Computed values

[WC] rhombohedral RbScSSe in No. 160: theoretical energy gap = 1.5 eV
[PBE0-1/3] NaBe2Zn2P3 in C2/m, R-3m order with 67% unlike pairs: theoretical energy gap = 2.0 eV
[HSE06] MnS6F2 in C2/m, -3.6% biaxial strain in the (010) plane, other dimensions held: theoretical energy gap = 2.2 eV
[PBEsol+DMFT] tetragonal Ca₂CrO₃Cl in No. 129: theoretical energy gap = 2.4 eV
[optB86b-vdW+U+SOC] matlockite-type GdOCl, +3% strain applied along the [001] axis: theoretical energy gap = 4.5 eV
[r2SCANh] trigonal Sn₂As₂Te₅ in No. 164 (remark: doubtful): theoretical energy gap = 0.4 eV
[LDA] NiGe in C2/m, +1% biaxial strain in the (001) plane: theoretical energy gap = 0.0 eV
[evGW@r2SCAN] monoclinic MgSbTe₂I in No. 12: theoretical energy gap = 2.1 eV
[r2SCAN+D3(BJ)] trigonal Zr₂TiSn₂Se₁₀ in No. 156, -0.8% strain applied along the [11̄00] axis: theoretical energy gap = 0.3 eV
[HSE06] tetragonal BeCu₂GeS₄ in No. 82: theoretical energy gap = 2.4 eV
[GAM] rock-salt GeC in No. 225: theoretical energy gap = 0.0 eV
[PBEsol] rhombohedral CdSn₃Se₂Te₂ in No. 160: theoretical energy gap = 0.0 eV
[mBJ] tetragonal CsRbNiH₄ in No. 119, in the CsRbPdH₄ lattice: theoretical energy gap = 2.3 eV
[WC] cubic Ni₃Ga in No. 225: theoretical energy gap = 0.0 eV; vs lab value: Ni3Ga (Cu3Au type, Pm-3m): band gap 0 eV (a metal, no gap)
[MS-B86bl] PdPtSi in P4/nmm: theoretical energy gap = 0.0 eV
[HISS+SOC] tetragonal TiAl₈ in No. 139: theoretical energy gap = 0.0 eV
[HSE12] monoclinic PdSBr in No. 12, +1.5% biaxial strain parallel to (001): theoretical energy gap = 1.7 eV
[optB88-vdW] monoclinic C₂₈H₂₀N₂O₂S₂ in No. 14, at p = 1 GPa: theoretical energy gap = 1.1 eV
[r2SCAN0+SOC] CsZnP in P-6m2, -0.8% uniaxial strain along [1-100]: theoretical energy gap = 2.3 eV
[r2SCAN] rhombohedral K₂InBiBr₆ in No. 146: theoretical energy gap = 2.0 eV
[PBEsol] Al5GaAs5Se in P1, on the lattice of ScAl5As5Se: theoretical energy gap = 0.0 eV
[SCAN] cubic Co₂NiAl in No. 225, -0.8% strain applied along the [111] axis: theoretical energy gap = 0.0 eV
[PBEsol] orthorhombic Ru₆In₅Sn in No. 65, -2% biaxial strain parallel to (001): theoretical energy gap = 0.0 eV
[LDA (VWN)] orthorhombic Ti₂MoGe₆ in No. 21, +1% biaxial strain parallel to (001): theoretical energy gap = 0.0 eV